Computed values

tetragonal LaRhGe<sub>3</sub>(100) in I4mm, slab thickness = 4.5 Å / PBE / mean distance to the closest neighbouring atom 2.630 Å / vertical distance between the film's topmost and bottommost nuclei 2.662 Å / minimum nearest-neighbour distance 2.477 Å
monoclinic ordered W<sub>0.4</sub>Mo<sub>0.6</sub>(001) in C2/m, slab thickness = 8.1 Å / PBEsol / mean distance to the closest neighbouring atom 2.569 Å / vertical distance between the film's topmost and bottommost nuclei 6.979 Å / minimum nearest-neighbour distance 2.475 Å
cubic LiZn(110) in Pm-3m, slab thickness = 6.4 Å / PBEsol / mean distance to the closest neighbouring atom 2.560 Å / vertical distance between the film's topmost and bottommost nuclei 4.769 Å / minimum nearest-neighbour distance 2.462 Å
rhombohedral ScSbSe<sub>2</sub>Te in R3m, sheet, 2L / PBE+D3(BJ) / mean distance to the closest neighbouring atom 2.803 Å / out-of-plane distance between the outermost atoms 16.39 Å / average layer-to-layer distance 9.623 Å
monoclinic Cr<sub>3</sub>Fe<sub>2</sub>(100) in C2/m, slab thickness = 11.4 Å / LDA / mean distance to the closest neighbouring atom 2.257 Å / vertical distance between the film's topmost and bottommost nuclei 9.808 Å / minimum nearest-neighbour distance 2.147 Å
monoclinic HfZrSnSe<sub>6</sub> in Cm, sheet, 1 ML / PBE+D3(BJ) / mean distance to the closest neighbouring atom 2.657 Å / out-of-plane distance between the outermost atoms 3.422 Å / length of lattice vector a 3.767 Å / unit cell dimension b 19.73 Å
monoclinic ordered GeS<sub>0.75</sub>Se<sub>1.25</sub>(100) in C2, slab thickness = 5.1 Å / PBE / mean distance to the closest neighbouring atom 2.323 Å / vertical distance between the film's topmost and bottommost nuclei 3.946 Å / minimum nearest-neighbour distance 2.236 Å
hexagonal Co<sub>3</sub>Ru(0001) in P6<sub>3</sub>/mmc, slab thickness = 6.0 Å / PBEsol / mean distance to the closest neighbouring atom 2.427 Å / vertical distance between the film's topmost and bottommost nuclei 3.922 Å / minimum nearest-neighbour distance 2.418 Å
monoclinic ordered CoGe<sub>0.5</sub>Si<sub>0.5</sub>(100) in C2/m, slab thickness = 11.6 Å / PBE / mean distance to the closest neighbouring atom 2.324 Å / vertical distance between the film's topmost and bottommost nuclei 10.14 Å / minimum nearest-neighbour distance 2.260 Å
trigonal GeSSe in P3m1, sheet, 2L / PBE+D3(BJ) / mean distance to the closest neighbouring atom 2.478 Å / out-of-plane distance between the outermost atoms 8.754 Å / average layer-to-layer distance 5.846 Å
B2 TiRu in Pm-3m, (110) surface, 6.5 Å film / PBE / mean distance to the closest neighbouring atom 2.616 Å / vertical distance between the film's topmost and bottommost nuclei 4.329 Å / minimum nearest-neighbour distance 2.576 Å
wurtzite GaP in P63mc, (11-20) surface, 3.8 Å film / PBEsol / mean distance to the closest neighbouring atom 2.281 Å / vertical distance between the film's topmost and bottommost nuclei 2.281 Å / minimum nearest-neighbour distance 2.281 Å
β-MnB(001), slab thickness = 8.2 Å / PBE / mean distance to the closest neighbouring atom 1.935 Å / vertical distance between the film's topmost and bottommost nuclei 7.002 Å / minimum nearest-neighbour distance 1.697 Å
monoclinic NiCu(100) in C2/m, slab thickness = 16.2 Å / PBEsol / mean distance to the closest neighbouring atom 2.437 Å / vertical distance between the film's topmost and bottommost nuclei 14.24 Å / minimum nearest-neighbour distance 2.394 Å
4H-NbSe<sub>2</sub>, sheet, 2L / r2SCAN+D3(BJ) / mean distance to the closest neighbouring atom 2.597 Å / out-of-plane distance between the outermost atoms 9.652 Å / average layer-to-layer distance 6.322 Å
tetragonal Sc<sub>2</sub>Ni<sub>2</sub>Sn(100) in P4/mbm, slab thickness = 3.6 Å / PBE / mean distance to the closest neighbouring atom 2.520 Å / vertical distance between the film's topmost and bottommost nuclei 2.179 Å / minimum nearest-neighbour distance 2.493 Å
HfTiGe2 in Amm2, (010) surface, 3.8 Å film / PBEsol / mean distance to the closest neighbouring atom 2.657 Å / vertical distance between the film's topmost and bottommost nuclei 2.266 Å / minimum nearest-neighbour distance 2.619 Å
alpha-Ga2O3 in R-3c, (0001) surface, 9.1 Å film / PBE / mean distance to the closest neighbouring atom 1.899 Å / vertical distance between the film's topmost and bottommost nuclei 6.964 Å / minimum nearest-neighbour distance 1.798 Å
rhombohedral MgTiNi<sub>2</sub>Bi<sub>2</sub>(11-20) in R3m, slab thickness = 4.3 Å / PBEsol / mean distance to the closest neighbouring atom 2.425 Å / vertical distance between the film's topmost and bottommost nuclei 2.924 Å / minimum nearest-neighbour distance 2.235 Å
VB, (110) film, thickness ≈ 8 Å, Ta substituted for the outermost V / PBE / mean distance to the closest neighbouring atom 2.139 Å / out-of-plane distance between the outermost atoms 6.302 Å / nearest-neighbor distance between a substituted site and the rest of the film 2.143 Å
trigonal AgCuAl<sub>3</sub>(11-20) in P3m1, slab thickness = 8.4 Å / r2SCAN / mean distance to the closest neighbouring atom 2.523 Å / vertical distance between the film's topmost and bottommost nuclei 6.692 Å / minimum nearest-neighbour distance 2.443 Å
trigonal ordered Mg<sub>0.25</sub>Zn<sub>0.75</sub>O(11-20) in P3m1, slab thickness = 4.9 Å / PBEsol / mean distance to the closest neighbouring atom 1.899 Å / vertical distance between the film's topmost and bottommost nuclei 3.291 Å / minimum nearest-neighbour distance 1.854 Å
AlAs, (110) film, thickness ≈ 10 Å, N substituted for the outermost As / PBE / mean distance to the closest neighbouring atom 2.177 Å / out-of-plane distance between the outermost atoms 6.709 Å / nearest-neighbor distance between a substituted site and the rest of the film 1.871 Å
Ta in Im-3m, (110) surface, 13.9 Å film / PBEsol / mean distance to the closest neighbouring atom 2.791 Å / vertical distance between the film's topmost and bottommost nuclei 11.41 Å / minimum nearest-neighbour distance 2.767 Å
FePCl in Pmn21, (100) surface, 6.6 Å film / PBE (remark: doubtful) / mean distance to the closest neighbouring atom 2.108 Å / vertical distance between the film's topmost and bottommost nuclei 7.673 Å / minimum nearest-neighbour distance 2.064 Å
TiTaC, (11-20) film, thickness ≈ 9 Å, Nb substituted for the outermost Ta / PBEsol / mean distance to the closest neighbouring atom 2.076 Å / out-of-plane distance between the outermost atoms 7.523 Å / nearest-neighbor distance between a substituted site and the rest of the film 2.012 Å
rhombohedral ordered In<sub>0.5</sub>Ga<sub>0.5</sub>As<sub>0.5</sub>Sb<sub>0.5</sub>(11-20) in R3m, slab thickness = 6.4 Å / LDA / mean distance to the closest neighbouring atom 2.546 Å / vertical distance between the film's topmost and bottommost nuclei 5.108 Å / minimum nearest-neighbour distance 2.453 Å
trigonal In<sub>2</sub>AlAsSb<sub>2</sub>(11-20) in P3m1, slab thickness = 4.5 Å / PBE / mean distance to the closest neighbouring atom 2.637 Å / vertical distance between the film's topmost and bottommost nuclei 3.165 Å / minimum nearest-neighbour distance 2.451 Å
MoFeP in Pnma, (100) surface, 5.9 Å film / PBE (remark: doubtful) / mean distance to the closest neighbouring atom 2.296 Å / vertical distance between the film's topmost and bottommost nuclei 5.617 Å / minimum nearest-neighbour distance 2.174 Å
delta1-MoN(11-20), slab thickness = 8.6 Å / PBE / mean distance to the closest neighbouring atom 2.124 Å / vertical distance between the film's topmost and bottommost nuclei 7.064 Å / minimum nearest-neighbour distance 2.084 Å
GaAlSb2 in Cm, (010) surface, 5.5 Å film / PBE / mean distance to the closest neighbouring atom 2.869 Å / vertical distance between the film's topmost and bottommost nuclei 3.503 Å / minimum nearest-neighbour distance 2.786 Å
rhombohedral BiSb(11-20) in R3m, slab thickness = 8.9 Å / PBEsol / mean distance to the closest neighbouring atom 2.979 Å / vertical distance between the film's topmost and bottommost nuclei 7.061 Å / minimum nearest-neighbour distance 2.974 Å